compound, case, method, remark, Si–O separation at the saddle point for the bond that forms [Å], Cl–Si separation at the saddle point for the bond that forms [Å], Si–Cl separation at the saddle point for the bond that breaks [Å], O–Si separation at the saddle point for the bond that breaks [Å], lower bound on the imaginary frequency of the transition state [cm^-1], zero-point energy correction to the transition-state energy relative to the separated reactants [eV]
"dried amorphous SiO2, with strained, exposed Si and 1.4 free OH per nm²", "reaction SiHCl3 → SiHCl2* + Cl* (opening one of the surface's Si-O bonds), 1.45 nm² cell", r²SCAN+rVV10, one patch of a glass that a learned potential made; the slab has a lower form, 2.23, 2.32, 2.16, 1.79, 91, 0.01